Calculated properties

zinc blende mercuric selenide (space group F-43m, no. 216), Pb-for-Hg substitution, 1 out of 16 | r2SCAN+SOC | calculated maximum bandgap in the neighbourhood of the Fermi energy 0.273 eV | calculated energy gap between occupied and unoccupied states 0.273 eV [observed: undoped HgSe (F-43m): band gap 0.0 eV (zero-gap material)]
Ni2MgO4 (space group C2/m, no. 12), Ge-for-Ni substitution (site 1 of 3), 1 out of 8 | r²SCAN | spin polarization near the Fermi level 94.88 % | total spin magnetic moment of the cell 8 Bohr magnetons | largest single-site spin moment (m_max) 1.613 Bohr magnetons